Calculated properties

Calculations on an In atom (bonded to 5 O; 3.53 Å from the defect) at interstitial H (charge -1; as H on metal; nearest metals In at 1.8 Å, Zn at 2.5 Å, Ga at 2.9 Å, In at 3.1 Å and Ga at 3.1 Å) in amorphous InGaZnO4 (cooled at 3 K/ps) with r2SCAN (remark: such values missed their lab check, which had only other elements; a learned potential made the glass; usually not the lowest form at this charge; includes a lasting rearrangement of the glass) yield a C_Q(¹¹⁵In) of -262 MHz and an EFG tensor asymmetry of 0.56.